1. bare (001)-oriented C54 TiSi2 compared to amorphous SiO2 having 4.1 OH sites per square nanometer, initial uptake of trichloro(cyclopentadienyl)hafnium with no inhibitor, p_precursor = 10 Pa: transition-state theory on rev-vdW-DF2//r²SCAN+rVV10 (no better than guessing on published processes) (remark: this method missed its lab check on sticking probabilities; first steps on ideal surfaces, not a film's selectivity; one patch of a glass that a learned potential made; the slab has a lower form; this approach missed its lab check on selectivity; uptake on SiO2 may be too low; uptake on TiSi2(001) may be too high) log10 of the uptake rate on TiSi2(001) over that on SiO2 at 150 °C 2.3, log10 of the uptake rate on TiSi2(001) over that on SiO2 at 250 °C 3.1, log10 of the uptake rate on TiSi2(001) over that on SiO2 at 350 °C 3.6